Calculated properties

When Pd2Se3S (space group P21) is calculated with RPBE, the density of states within about 0.4 eV of the Fermi energy is 0.227 states/eV per atom.
We ran LDA on Cd incorporated on the Ag sublattice (Cd_Ag) in Ag2Pt3 (space group C2/m, no. 12) (with 25% cadmium) and found that its density of states within about 0.4 eV of the Fermi energy is 0.769 states/eV per atom.
We ran r²SCAN+rVV10 on ZrPtSe3Te (space group P3m1) and found that its density of states within about 0.4 eV of the Fermi energy is 0.191 states/eV per atom.
When S incorporated on the N sublattice (S_N) in NbTiN2 (space group I41/amd, no. 141) (with 25% sulfur) is calculated with PBEsol, the density of states within about 0.4 eV of the Fermi energy is 0.454 states/eV per atom.
When SnNbS3Se (space group Cm, no. 8) is calculated with rVV10, the density of states within about 0.4 eV of the Fermi energy is 0.229 states/eV per atom.
When PtPd5La9 (space group P1, no. 1) is calculated with PBE, the density of states within about 0.4 eV of the Fermi energy is 1.014 states/eV per atom.
When Fe2LuB2C (space group Fmmm, no. 69) is calculated with PBE, the density of states within about 0.4 eV of the Fermi energy is 0.446 states/eV per atom, the near-EF spin polarization is -52.79 % and the largest local spin magnetic moment μ_spin is 1.678 μ_B.
We ran PBE on Sb substituting for Ge (next to 1 Pb and 3 Si) in PbSiGe2 (space group R3m) (1 in 14) and found that its density of states within about 0.4 eV of the Fermi energy is 0.214 states/eV per atom.
When Pd2SrAs2 (space group P4/mmm, no. 123) is calculated with revPBE, the density of states within about 0.4 eV of the Fermi energy is 0.415 states/eV per atom.
When In incorporated on the W sublattice (In_W) in VWS4 (space group P-6m2, no. 187) (substituted fraction x = 1/4) is calculated with vdW-DF-cx, the density of states within about 0.4 eV of the Fermi energy is 0.554 states/eV per atom, the near-EF spin polarization is -14.26 %, the net magnetic moment of the simulation cell (spin only) is 2.718 μ_B and the largest local spin magnetic moment μ_spin is 0.715 μ_B.
When Li incorporated on the Mg sublattice (Li_Mg) in Ag2Mg (space group Immm, no. 71) (substituted fraction x = 1/9) is calculated with LDA, the density of states within about 0.4 eV of the Fermi energy is 0.266 states/eV per atom.
We ran r2SCAN on SnSi5Ge5C (space group Pm, no. 6) and found that its density of states within about 0.4 eV of the Fermi energy is 0.101 states/eV per atom.
When NiAs-type NiS(11-20) surface (3.4 Å slab) is calculated with r2SCAN, the density of states within about 0.4 eV of the Fermi energy is 0.891 states/eV per atom.
When Zr2CSn MAX phase is calculated with r²SCAN+rVV10, the density of states within about 0.4 eV of the Fermi energy is 0.371 states/eV per atom.
When Al incorporated on the Ga sublattice (Al_Ga) in Ga4Ti2Y (space group I4/mmm, no. 139) (substituted fraction x = 1/16) is calculated with LDA, the density of states within about 0.4 eV of the Fermi energy is 0.783 states/eV per atom.
We ran LDA on a neutral As vacancy (V_As) (site 1 of 3) in B2NAs (space group Pm, no. 6) (simulation box of 24 atoms) and found that its density of states within about 0.4 eV of the Fermi energy is 0.209 states/eV per atom.
We ran optB88-vdW on Zn substituting for Cu (site 2 of 3) in η2-AlCu (space group C2/m) (6.67% Zn) and found that its density of states within about 0.4 eV of the Fermi energy is 0.217 states/eV per atom.
We ran PBE on Al2Ti4CN (space group P-3m1, no. 164) and found that its density of states within about 0.4 eV of the Fermi energy is 0.438 states/eV per atom.
We ran PBEsol on Zn2ZrHf (space group Cmm2, no. 35) and found that its density of states within about 0.4 eV of the Fermi energy is 0.620 states/eV per atom.
When GaBSb2 (space group R3m) is calculated with PBE, the density of states within about 0.4 eV of the Fermi energy is 0.091 states/eV per atom.
When a neutral Zn-on-Hf antisite in C15 HfZn2 (space group Fd-3m) (24-atom cell) is calculated with r2SCAN, the density of states within about 0.4 eV of the Fermi energy is 0.648 states/eV per atom.
We ran GFN1-xTB (tight binding) on neutral S on the Se site (S_Se) (next to 3 Nb) in NbWS2Se2 (space group P3m1, no. 156) (simulation box of 24 atoms) and found that its density of states within about 0.4 eV of the Fermi energy is 0.503 states/eV per atom.
We ran PBE on ZrHfN2 (space group P4/mmm, no. 123) and found that its density of states within about 0.4 eV of the Fermi energy is 0.299 states/eV per atom.
We ran PBEsol on Sn substituting for Ti in Sr2TiFeO6 (space group P4/mmm) (1 in 4) and found that its density of states within about 0.4 eV of the Fermi energy is 0.176 states/eV per atom, its near-EF spin polarization is -49.67 %, its net magnetic moment of the simulation cell (spin only) is 13.44 μ_B and its largest local spin magnetic moment μ_spin is 2.562 μ_B.